DFT results

Task: estimate the scalar-relativistic r2SCAN result for an isolated pair of neutral Mg and Hg atoms (lowest electronic state found, relative to the separate atoms) (remark: not checked against measurements).
Answer: interatomic potential at 1.2 Å 53.72 eV, interatomic potential at 1.3 Å 35.95 eV, interatomic potential at 1.4 Å 24.50 eV, interatomic potential at 1.5 Å 16.96 eV, interatomic potential at 1.6 Å 11.83 eV and interatomic potential at 1.8 Å 5.787 eV

Q: What does DFT-r2SCAN give for an O atom (bonded to 1 In and 2 Ga; 2.76 Å from the defect) at an O vacancy holding two H (charge +2; as one H on metal and a hydroxyl; the missing O was bonded to 1 In and 3 Ga; nearest metals Ga at 1.9 Å, Ga at 2.2 Å, Ga at 2.3 Å, In at 2.5 Å and Ga at 3.6 Å) in amorphous ternary oxide containing indium and gallium in a mole ratio of 1 to 5 (remark: not checked against measurements; a learned potential made the glass; without the cell's charged background, about 0.2 eV higher per unit of positive charge; with the core hole its sign may differ)?
A: The initial-state O 1s core-level shift (CLS) from the mean O binding energy in the defect-free film is -0.16 eV and the initial-state O 1s core-level shift (CLS) from the same atom's binding energy in the pristine structure is 0.15 eV.

Task: estimate the DFT-r2SCAN result for interstitial H (H_i) diffusion in MoN (molybdenum mononitride) in #62 (highest-energy TS for 3D migration, H neighbors: 1 N).
Answer: lower local-mode energy ħω_⊥ of hydrogen transverse to the path (frozen host) 145 meV and vibrational quantum of H for the higher of two modes orthogonal to the reaction coordinate (rigid host) 162 meV

Q: What does DFT-HSE06 give for an O vacancy with added S near the interface of SiO2 on Si3N4 (0.2 Å deep in a-Si3N4, measured from interface 1) (remark: one site in one model; not checked against measurements)?
A: The Eb(S) at constant q = 0 (vs. free S atom, Eb > 0 means bound) is 4.10 eV, the binding energy with respect to atomic S (positive = exothermic binding) at EF = EV of amorphous Si3N4 is 4.10 eV and the dissociation energy for release of a free S atom, EF at midgap of a-Si3N4 is 4.10 eV.

Q: What does r2SCAN+rVV10 give for the reaction Ge2H6 → GeH2(GeH3)* + H* (opening one of the surface's Si-O bonds) on dried amorphous SiO2, with strained, exposed Si and 1.4 free OH per nm² (1.45 nm² cell) (remark: one patch of a glass that a learned potential made; the slab has a lower form)?
A: The transition-state Bader charge of the reacting O atom is -1.58 e, the transition-state Bader charge of the reacting Si atom is 3.26 e, the transition-state Bader charge of the reacting Ge atom is 1.11 e and the transition-state Bader charge of the reacting H atom is -0.66 e.

Q: What does optB86b-vdW give for 1L SnSe2 on 1L HfSe2 in parallel orientation with AbC BcA registry (site order bottom to top, uppercase = anion, coherently strained layers) (remark: not checked against measurements)?
A: The electrostatic potential difference (vacuum above minus vacuum below) is -103.6 mV, the interlayer shear mode (SM) frequency for rigid layers is 10.8 cm⁻¹ and the rigid-layer breathing mode frequency is 26.4 cm⁻¹.

Q: What does RPBE + dilute-defect thermodynamics with r2SCAN vibrations give for Al on Ni's site paired with interstitial Ni in Al3Ni in Pnma (lowest such form found) (remark: not checked against measurements)?
A: The base-10 logarithm of the equilibrium number of defects per lattice site at 400 °C in the stoichiometric compound is -12.7, the log₁₀ of the thermal-equilibrium defect concentration per lattice site at 400 °C for an 0.2 at.% Al excess is -11.4 and the log₁₀ of the thermal-equilibrium defect concentration per lattice site at 400 °C for an 0.2 at.% Ni excess is -13.8.

Q: What does LAK with a full core hole on r2SCAN geometries give for an O atom (neighbours Ga at 1.89 Å (which has 4 O), Zn at 1.97 Å (5 O), Zn at 2.06 Å (4 O), In at 2.63 Å (6 O); 2.02 Å from the defect) at an O vacancy (charge +2; the missing O was bonded to 2 In and 2 Zn; nearest metals Zn at 2.0 Å, In at 2.4 Å, In at 2.4 Å, Zn at 3.0 Å and Ga at 3.4 Å) in amorphous In-Ga-Zn oxide (In:Ga:Zn = 1:1:2) (1 eV broadening, energy scale calibrated to ZnO's measured peak) (remark: such values missed their lab check; a learned potential made the glass; includes a lasting rearrangement of the glass)?
A: The O K-edge onset energy (σ = 0.25 Mb) is 531.59 eV, the centroid energy of the O K-edge absorption spectrum between 528 and 548 eV is 538.27 eV, the location of the 1st of 3 maxima in the O K-edge absorption cross-section is 532.6 eV, the E_peak (O K-edge XAS, 2nd of 3 peaks) is 535.4 eV and the O K-edge absorption peak energy (3rd of 3 peaks) is 541.9 eV.

Q: What does r2SCAN+rVV10 give for the reaction Si-H + HF → Si-F + H2 of one molecule with one Si-H bond in silicon-rich amorphous SiN:H containing 13 at.% hydrogen (modeled as Si52N56H16) (at one 1.49 Å bond picked for a low product, with the attacked Si bonded to 1 H and 3 N, and the leaving H to 1 Si, in the product) (remark: the glass is a bond-switching model)?
A: The Bader charge on the attacked Si atom is 3.14 e and the Bader charge of the molecule-derived F is -0.87 e.

Q: What does ωB97X-D3(BJ) give for gaseous TiH⁻ (triplet, anion of: titanium monohydride)?
A: The energy of zero-point vibrations is 0.081 eV and the vibrational constant ωe is 1304 cm⁻¹.

Q: What does RPBE//rev-vdW-DF2 give for the reaction cyclo[CH(SiH)CHCHCHCH]* → cyclo[CH(Si)CHCHCHCH]* + H* on Ni-terminated δ-Ni2Si(100) (axes b < a < c)?
A: The energy barrier for the surface reaction from the adsorbed initial state is 0.04 eV.

Q: What does one-shot HSE06 on r2SCAN+rVV10 orbitals and geometries give for a freestanding (011)-oriented HfO2 thin film 12 cation layers thick, cut from the ferroelectric orthorhombic Pca2_1 phase (c-axis polarization, 1×2 surface periodicity, positive face gaining and negative face losing 1 O²⁻ per 74 Å²) (remark: not checked against measurements)?
A: The surface energy γ (mean of both faces) is 1.60 J m-2, the energy difference E − Em (m: bulk monoclinic P21/c phase) is 381.2 meV per cation, the parent-crystal ΔE vs. bulk monoclinic (P21/c) is 71.9 meV per cation, the ΔE per added surface charge pair vs. the bare slab (ΔE < 0 is favorable) is -3.287 eV and the ionisation potential shift relative to the clean slab (measured from the bulk valence band maximum, averaged over the two faces) is -0.25 eV.